DFT results

trigonal Na2SrO2 in P-3m1, No. 164 by Boltzmann equation in r2SCAN => fraction of the phonon thermal conductivity carried by interband tunneling at 300 K (r2SCAN BTE) 4.86 %, κ_L,max/κ_L,min at 300 K (r2SCAN, BTE) 1.42, κ_lat along the lowest-conductivity axis (T = 300 K, BTE, r²SCAN) 3.96 W/(m·K), average phonon linewidth-to-frequency ratio at 300 K from the Boltzmann transport equation with r2SCAN 3.68 %, mean phonon thermal conductivity at 300 K calculated with the r2SCAN functional 5.06 W/(m·K)
orthorhombic Cu2MgSiSe4 in Pmn21, No. 31 by Boltzmann equation in r2SCAN => fraction of the phonon thermal conductivity carried by interband tunneling at 300 K (r2SCAN BTE) 3.62 %, κ_L,max/κ_L,min at 300 K (r2SCAN, BTE) 1.20, κ_lat along the lowest-conductivity axis (T = 300 K, BTE, r²SCAN) 3.10 W/(m·K), average phonon linewidth-to-frequency ratio at 300 K from the Boltzmann transport equation with r2SCAN 2.32 %, direction-averaged lattice contribution to the thermal conductivity at 300 K from Boltzmann transport theory at the r2SCAN level 3.51 W/(m·K)
wurtzite-stannite Cu2MgSiS4 by Boltzmann equation in r2SCAN => fraction of the phonon thermal conductivity carried by interband tunneling at 300 K (r2SCAN BTE) 3.66 %, κ_L,max/κ_L,min at 300 K (r2SCAN, BTE) 1.30, κ_lat along the lowest-conductivity axis (T = 300 K, BTE, r²SCAN) 4.15 W/(m·K), average phonon linewidth-to-frequency ratio at 300 K from the Boltzmann transport equation with r2SCAN 2.69 %, direction-averaged lattice contribution to the thermal conductivity at 300 K from Boltzmann transport theory at the r2SCAN level 4.84 W/(m·K)
chalcopyrite copper gallium selenide by Boltzmann equation in r2SCAN => fraction of the phonon thermal conductivity carried by interband tunneling at 300 K (r2SCAN BTE) 1.62 %, κ_L,max/κ_L,min at 300 K (r2SCAN, BTE) 1.10, κ_lat along the lowest-conductivity axis (T = 300 K, BTE, r²SCAN) 8.05 W/(m·K), average phonon linewidth-to-frequency ratio at 300 K from the Boltzmann transport equation with r2SCAN 1.68 %, direction-averaged lattice contribution to the thermal conductivity at 300 K from Boltzmann transport theory at the r2SCAN level 8.31 W/(m·K)